First-principles data

We ran r2SCAN+rVV10 on the reaction SiH2Cl* → SiH2* + Cl* (further dissociation; following SiH2Cl2 → SiH2Cl* + Cl*; the grafted Si is bonded to three Cu of the surface) on bare Cu(111) (0.88 nm² cell) and found that its Bader charge of the reacting Cu atom at the transition state is 0.14 e, its Bader charge of the reacting Si atom at the transition state is 1.56 e and its Bader charge of the reacting Cl atom at the transition state is -0.57 e.